{"compound": "H-passivated Si(100)-2×1 with each dimer atom bonded to one H", "system": "reaction HfCp(OMe)3 → Hf(C5H5)(OMe)2* + OMe* (opening one of the surface's Si-Si bonds; HfCp(OMe)3 = (cyclopentadienyl)trimethoxohafnium), 1.18 nm² supercell", "method": "optB88-vdW//r2SCAN+rVV10", "remark": "not checked against measurements", "reaction energy from the separated reactants to the adsorbed products [eV]": 0.89}
{"compound": "organosilica glass (SiCOH) with Si:CH3 = 3:2 (model composition Si₂₇C₁₈O₄₅H₅₄)", "system": "reaction Si-CH3 + HF → Si-F + CH4 of one molecule with one Si-CH3 bond, mean value for 3 representative bonds", "method": "r2SCAN+rVV10", "remark": "barely checked against measurements; the glass is a bond-switching model; probably about 0.2 eV too low, to judge by coupled cluster on molecules", "TS energy (relative to the isolated molecule and bare glass) [eV]": 1.38, "E_act with respect to the molecule's most favorable state next to the bond [eV]": 1.85}
{"compound": "bare β-Si3N4(0001)", "system": "etch step NF3(g) → 3 F (each on 1 Si) + N (on 1 N), with the surface's Si-N parted (NF3 breaking its N-F bond), 1.50 nm² cell", "method": "r2SCAN+rVV10", "remark": "not checked against measurements; no saddle was found; the barrier from the intact adsorbed state is unknown; the surface is metastable, as it has a lower form", "activation barrier with respect to the path's initial configuration [eV]": 0.00}
{"compound": "bare Ru(0001) versus AlN(0001), with NH2 on three in four of the top Al atoms and NH3 on the rest", "system": "initial uptake of bis(ethylcyclopentadienyl)ruthenium after the inhibitor acetylacetone (enol) (100 Pa; a layer with a one-molecule gap in each cell wherever it stays), precursor at 10 Pa", "method": "transition-state theory on r2SCAN+rVV10 (no better than guessing on published processes)", "remark": "this method missed its lab check on sticking probabilities; first steps on ideal surfaces, not a film's selectivity; this approach missed its lab check on selectivity; uptake on AlN may be too low; uptake on Ru(0001) may be too high", "log10 of the Ru(0001)/AlN uptake rate ratio at 150 °C": 36.6, "log10 of the Ru(0001)/AlN uptake rate ratio at 250 °C": 30.4, "log10 of the Ru(0001)/AlN uptake rate ratio at 350 °C": 25.9}
{"compound": "aqueous cleavage of the Al-N bond of Al(OH)2(H2O)-NHAl(OH)2(H2O) (a cluster model of AlN) by NH2OH (by its O)", "system": "plus 3 explicit H2O, etchant conc. 1 M, route beginning with attachment of the incoming group to the metal", "method": "ωB97M-V/C-PCM//B3LYP-D4", "remark": "this method missed its lab check; the metal has fewer neighbors than in many solids, so may react far more easily than its film; the metal may hold too few waters; ωB97M-V's barriers on metals are below measured ones; forms with a further bridge, which can be much lower, were left out", "Δ‡G at 25 °C (greatest increase from the reactants or any preceding local minimum) [kJ mol⁻¹]": 54.1, "log₁₀(k_TST/s⁻¹) per bond (25 °C, [etchant] = 1 M)": 3.3}
{"compound": "Sc adatom on Al₂Sc(111) (C15 phase, Al-terminated)", "system": "ideal bulk truncation, energetically most favorable termination", "method": "GGA-PBEsol", "remark": "not checked against measurements", "effective formation energy for the stoichiometric composition of the bulk at 300 °C, relative to that bulk [eV]": 0.37}
{"compound": "the fourth transition state in the aqueous oxidation of the Ge-Sn bond of GeF3-SnH3 (a cluster model of GeSn) by peracetic acid", "system": "3 further explicit waters, etchant at 1 mol/L, multistep oxidation; at this point: Sn-O forms and Sn-O breaks", "method": "ωB97M-V/SMD//B3LYP-D4", "q_IAO(central Ge) [e]": 1.00, "intrinsic atomic orbital (IAO) charge of the departing tin [e]": 1.02}
{"compound": "gas-phase ion-pair formation e⁻ + Mg(thd)2 → Mg(thd)⁺ + thd⁻ + e⁻", "system": "thd: 2,2,6,6-tetramethyl-3,5-heptanedionato", "method": "ωB97M-V//ωB97X-D3(BJ)", "remark": "not checked against measurements", "thermochemical threshold at 0 K [eV]": 8.53}
{"compound": "gaseous Ga(CF3)3", "method": "PBE0-D3(BJ)", "dipole moment μ [D]": 0.01, "E_HOMO [eV]": -9.35, "calculated E_gap (HOMO-LUMO) [eV]": 6.33, "vibrational zero-point energy [kJ mol⁻¹]": 107.0, "standard molar entropy at 298 K [J/(mol K)]": 505, "harmonic ν̃ of the most intense IR band [cm-1]": 1175}
{"compound": "AlHI(ads) → AlH(ads) + I(ads) on Al-terminated θ-phase CuAl₂(001)", "method": "harmonic transition-state theory on rev-vdW-DF2", "remark": "this method missed its lab check on barriers", "log10 of the forward rate constant in s⁻¹ at 200 °C": 10.7, "log10 of the forward rate constant in s⁻¹ at 300 °C": 10.9, "log10 of the forward rate constant in s⁻¹ at 400 °C": 11.2, "log10 of the reverse rate coefficient in s⁻¹ per surface site at 300 °C, for unit coverages of the reacting species": 10.3}
{"compound": "excess Rh atom in a SiC:H dielectric with 42% H", "system": "charge state +1, averaged over the lowest-energy site in each cell", "method": "r²SCAN", "remark": "the glass is a bond-switching model", "net spin moment [μB]": 0}
{"compound": "Cl⁻ + FeCl(CO)₂ dissociation channel of isolated FeCl₂(CO)₂⁻", "method": "ωB97M-V//ωB97X-D3(BJ)", "remark": "not checked against measurements; a ground state's spin is unsure", "dissociation energy at 0 K [eV]": 2.25}
{"compound": "reaction of CH₃C(O)OOH with GeH(GeH₃)₂(SiH₃) in water to give CH₃COOH and Ge(OH)(GeH₃)₂(SiH₃)", "system": "in pure water, 1 M undissociated molecules, continuum solvation only", "method": "LC-ωPBE-D3(BJ)/SMD//B3LYP-D4", "remark": "checked against only a few measurements", "ΔG of reaction (25 °C) [kJ mol⁻¹]": -350.1}
{"compound": "methylated amorphous SiO₂ as a model for SiOCH, with 2.8 Si–CH₃ nm⁻² and 1.4 OH nm⁻²", "system": "reaction C4H12NSi* + NH3 → C4H14N2Si + H* at a full inhibitor layer of bis(dimethylamino)dimethylsilane (bound by SiMe2(NMe2)2 + H* → SiC4H12N* + C2H7N; 0.7 per nm²), 1.45 nm² supercell", "method": "r2SCAN+rVV10", "remark": "this method missed its lab check on layers' densities and losses; one patch of a glass that a learned potential made; the slab may have a lower form", "ΔE‡ (from the adsorbed state) [eV]": 1.47, "saddle-point energy relative to the isolated reactants [eV]": 1.10, "reaction energy from the separated reactants to the adsorbed products [eV]": 0.22, "reaction energy from the separated reactants to the separated products [eV]": 1.14, "desorption energy of the gaseous by-product [eV]": 0.93}
{"compound": "the gas-phase ion-pair formation e⁻ + GeCl2(SMe2) → GeCl2⁻ + Me2S⁺ + e⁻", "method": "ωB97M-V//ωB97X-D3(BJ)", "remark": "not checked against measurements", "thermochemical threshold at 0 K [eV]": 7.93}
{"compound": "aqueous Si(OH)₃-NHSi(CH₃)₃ + F⁻ reaction (Si–N cleavage, SiCN cluster model)", "system": "microsolvated by 3 extra waters, 1 mol/L etchant, associative route", "method": "LC-ωPBE-D3(BJ)/SMD//B3LYP-D4", "remark": "this method missed its lab check; ωB97M-V's Si-N barriers are far below those from measured etch rates", "Δ‡G at 25 °C (greatest increase from the reactants or any preceding local minimum) [kJ mol⁻¹]": 73.3, "log₁₀(k_TST/s⁻¹) per bond (25 °C, [etchant] = 1 M)": -0.1}
{"compound": "gas-phase reaction Ti2Cl8 → 2 TiCl4", "method": "CCSD(T)//PBE0-D3(BJ)", "remark": "not checked against measurements", "ΔH_d at 298 K (dissociation) [kJ mol⁻¹]": 11.6}
{"compound": "wurtzite AlN", "space_group": "P6₃mc", "system": "interstitial Al, charge 0, spin 1/2, about Cs symmetry, nucleus: N with 5 Al at 1.94 to 2.12 Å, 3.82 Å from the atom with the most spin, mean of 2 alike", "method": "HSE", "¹⁴N Fermi contact hyperfine constant [MHz]": 17.3, "¹⁴N anisotropic hyperfine constant b (A∥ = a + 2b) [MHz]": 0.94, "quadrupolar coupling constant C_Q for nitrogen-14 [MHz]": -0.35, "quadrupole asymmetry parameter": 0.66, "spin density integrated over the atom's Voronoi cell [electrons]": 0.028, "site-projected net spin of s character (PAW sphere) [electrons]": 0.005}
{"compound": "vacuum-separated ZrO₂ (001) slab containing 5 cation planes and constructed from the non-centrosymmetric orthorhombic structure (space group Pca2_1)", "system": "polar axis ∥ c, adsorbate-free, P+ and P− faces refer to the as-cut slab", "method": "one-shot HSE06 on r2SCAN+rVV10 orbitals and geometries", "remark": "not checked against measurements; the film left that phase as it relaxed, and what it became depends on the search", "slab energy in excess of the bulk crystal divided by the total area of both surfaces [J/m²]": 1.658, "energy measured from that of the bulk P21/c monoclinic structure [meV per cation]": 614.9}
{"compound": "amorphous InGaZnO₄ (a-InGaZnO₄)", "system": "H atom (neighbours Ga at 1.60 Å (which has 4 O); nearest O at 2.39 and 2.43 Å) at interstitial H (charge -1; as H on metal; nearest metals Ga at 1.6 Å, Ga at 2.6 Å, In at 2.7 Å, Zn at 2.9 Å and Ga at 3.0 Å)", "method": "HSE06 on r2SCAN geometries", "remark": "such values missed their lab check, which had only other elements; a learned potential made the glass; usually not the lowest form at this charge", "²H quadrupole coupling C_Q (eQV_zz/h) [MHz]": 0.067, "η (EFG)": 0.09}
{"compound": "In-Ga-O in the amorphous phase (In:Ga at. ratio 1:2)", "system": "O atom (bonded to 1 In and 3 Ga; to 1 In and 2 Ga without the defect; 3.59 Å from the defect) at an O vacancy holding one H (charge -1; as H on metal; the missing O was bonded to 2 In and 2 Ga; nearest metals Ga at 1.9 Å, Ga at 2.4 Å, In at 2.5 Å, In at 2.6 Å and In at 2.7 Å)", "method": "r²SCAN", "remark": "such values missed their lab check; a learned potential made the glass; metals trap two of the electrons, and in HSE06 such forms are almost never as stable as charge +1", "C_Q (e²qQ/h) of ¹⁷O [MHz]": -2.26, "η (EFG)": 0.35}
{"compound": "acetone adsorbed on bare Cu(111)", "system": "associative (non-dissociative) adsorption at 1.14 nm⁻²", "method": "r2SCAN+rVV10", "Bader charge on the adsorbate (net, positive for electron loss) [e]": -0.01, "change in surface work function due to the adsorbate [eV]": -1.60}
{"compound": "In-Ga-O in the amorphous phase (In:Ga at. ratio 2:1)", "system": "O atom (bonded to 3 In at 2.02 to 2.14 Å), defect-free, melt-quenched sample 2", "method": "r2SCAN with semicore states", "remark": "such values missed their lab check; a learned potential made the glass", "C_Q (e²qQ/h) of ¹⁷O [MHz]": 6.21}
{"compound": "reactant-side complex (gas-phase protolysis, CoCl₂ + N₂H₄ → Co(NH₂NH)Cl + HCl)", "system": "2S + 1 = 4", "method": "ωB97X-D3(BJ)", "H-Cl bond distance (bond that forms during the reaction) [Å]": 2.60, "H-Cl Mayer bond order (bond formed by the reaction)": 0.05}
{"compound": "wurtzite GaN with Gd on 16.7% of the cation sites", "system": "(0001) film at -3% biaxial strain, one quasi-random Ga40Gd8N48 cell, lowest unconstrained path found for polarization reversal in 48 formula units", "method": "LDA", "remark": "not checked against measurements", "ΔE_sw (switching barrier) [meV per formula unit]": 100.1}
{"compound": "gas-phase dissociative ionization e⁻ + SiMe2(SMe) → SiMe(SMe)⁺ + CH3 + 2 e⁻", "method": "CCSD(T)//ωB97X-D3(BJ)", "remark": "not checked against measurements", "thermochemical threshold at 0 K [eV]": 10.12}
{"compound": "amorphous In-Ga-Zn oxide (In:Ga:Zn = 2:1:1)", "system": "O atom (bonded to 1 In and 2 Ga; 3.10 Å from the defect) at an O vacancy (charge 0; the missing O was bonded to 2 In and 2 Zn; nearest metals In at 1.3 Å, In at 1.8 Å, Zn at 2.3 Å, Zn at 2.7 Å and Ga at 3.5 Å)", "method": "r²SCAN", "remark": "not checked against measurements; a learned potential made the glass; includes a lasting rearrangement of the glass; with the core hole its sign may differ", "O 1s XPS binding energy shift (initial-state approximation) referenced to the mean of all O sites in the defect-free film [eV]": 0.41, "O 1s binding energy shift in the initial-state approximation, relative to the same atom without the defect [eV]": 0.05}
{"compound": "p(2×1)-O/Mo(110) (0.5 ML, threefold hollow)", "system": "Cl atom (bonded to Al, and to 2 Mo of the surface) of intact adsorbed AlMe2Cl, areal coverage of 0.89 per square nanometer", "method": "PBEsol ΔSCF on r2SCAN+rVV10 geometries", "remark": "not checked against measurements; at best metastable, as a reacted form is lower", "core-level Cl 2p3/2 binding-energy shift (relative to Cl bonded to Al in gaseous AlMe2Cl, after adding the adsorbate-free surface's work function) [eV]": -1.01}
{"compound": "amorphous HfO₂ with 6.7×10¹⁴ OH/cm²", "system": "reaction O-H* + MoCl5 → O-MoCl4* + HCl, 1.19 nm² supercell", "method": "HSE06-D3(BJ)//r2SCAN+rVV10", "remark": "r2SCAN+rVV10 missed its lab check on barriers; includes a rearrangement of the surface; one patch of a glass that a learned potential made; the saddle may be that of another motion", "ΔE‡ (from the adsorbed state) [eV]": 0.74}
{"compound": "Ta2Si", "space_group": "I4/mcm", "system": "Si on Ta's site paired with one Ta vacancy", "method": "RPBE", "remark": "not checked against measurements", "pair binding energy (energy released on pairing) for Ta vacancy and Si on Ta's site [eV]": 0.74}
{"compound": "bare wurtzite ZnO(10-10)", "system": "surface Zn atom (bonded to 3 O, and to N of the adsorbate; 0.1 Å above the adsorbate-free surface's top heavy atom; one of 3 alike) beside the adsorbed product of the step Hf(NMe2)3* → Hf(NMe2)2* + NMe2* (earlier: Hf(NMe2)4 dissociates at its bond to NMe2), coverage 0.75 per nm²", "method": "r2SCAN ΔSCF on r2SCAN+rVV10 geometries", "remark": "its lab check passed, but had no case like this; its calibration, in a metal, may not carry over; the product may have lower forms", "Zn 2p3/2 BE (vs. E_vac of the adsorbate-free surface, one-point calibration to experiment) [eV]": 1026.41}
{"compound": "the gas-phase reaction Si(CH3)3(NHSi(CH3)3) + cyclo[NHSiH2NHSiH2] → Si(CH3)3(cyclo[NSiH2NHSiH2]) + Si(CH3)3(NH2)", "system": "second reactant: a molecular model of a silazane ring of two Si; surface modeled: silicon nitride", "method": "ωB97M-V//ωB97X-D3(BJ)", "transmission coefficient κ (Eckart tunneling, highest TS, 100 °C)": 1, "transmission coefficient κ (Eckart tunneling, highest TS, 200 °C)": 1, "transmission coefficient κ (Eckart tunneling, highest TS, 300 °C)": 1, "transmission coefficient κ (Eckart tunneling, highest TS, 400 °C)": 1}